Crystal & Symmetry & Functional & Remark & Relative energy E$_{rel}$ (reference: R32 structure) [meV per atom] \\
\hline
orthorhombic CdSnO$_{3}$ & Pnma & GGA-PBEsol & - & -25.97 \\
VAlO3 & R-3 & GGA-PBE & doubtful: it includes the strain energy of another functional's geometry & -9.18 \\
TiAlO3 & R-3, #148 & SevenNet-0 (machine-learned potential) & - & -17.88 \\
YAH (YAlO$_{3}$) & - & GGA-PBEsol & - & -140.4 \\
ilmenite ZnSnO$_{3}$ & - & GGA-PBEsol & - & -5.33 \\